Simulation summary

r²SCAN+rVV10 gives a freestanding (101)-oriented tetragonal ZrO2 (P42/nmc) thin film with a thickness of 6 cation layers (indexed on a 3.6 × 3.6 × 5.2 Å cell, with 2 H2O taken up on each face, doped with 1 La for Zr and 1 interstitial H per 45 Å² cell, dopants in the outermost cation layer) (remark: not checked against measurements; includes a lasting rearrangement of the host) a ΔE_sol (host + hexagonal La2O3 + H2O → doped host + monoclinic ZrO2) of -1.636 eV per La.